First-principles data

With HISS, we obtain for the (100) surface of MgZn5O6 (C2/m) (12.8 Å film) an ionization potential of 6.28 eV.
Calculations on BeSe2 (Pa-3) with MS2 yield a computed band gap of 1.27 eV.